formula	system	theory	remark	result
α-cristobalite SiO2(101) with 4.9 single silanols per nm²	surface O atom (bonded to H, and to Al of the adsorbate; accepting an H bond from O; 1.1 Å above the adsorbate-free surface's top heavy atom) beside reacted AlCl (turned into AlClHO (with OH from the slab, on O and Si)), coverage 0.61 per nm²	r2SCAN+rVV10	other products may be lower	bond distance R(O–H) 0.96 angstrom; bond length between surface O and adsorbate Al 1.73 angstrom; H···acceptor distance of the hydrogen bond accepted from O 1.61 angstrom
surface-hydroxylated m-HfO2(-111) (2.3 OH_t and 2.3 OH_br per nm²)	surface O atom (bonded to H and Hf, and to Hf of the adsorbate; 0.1 Å above the adsorbate-free surface's top heavy atom) beside the adsorbed product of the step O-HfCl3* + H2O → O-HfCl2(OH)* + HCl (earlier: HfCl4 binds at O-H and loses Cl as HCl), coverage 0.76 per nm²	r2SCAN+rVV10	the product may have lower forms	bond distance R(O–H) 0.96 angstrom; bond distance R(O–Hf) 2.15 angstrom; bond length between surface O and adsorbate Hf 2.06 angstrom